First-principles data

According to DFT-r2SCAN, a Si dangling bond (backed by three N) after H addition, near the interface of Si3N4 on the polar faces of Al0.25Ga0.75N (interface 2, Al0.25Ga0.75N (000-1) (N face)/amorphous Si3N4, d = 1.0 Å into the Si3N4) (remark: one site in one model; a lower structure may be missing; the defect moves or rebonds away from this site; not checked against measurements) has an Eb,H (positive if bound) w.r.t. interstitial H 5.7 Å into amorphous Si3N4 at EF = EC(Al0.25Ga0.75N) of 1.15 eV.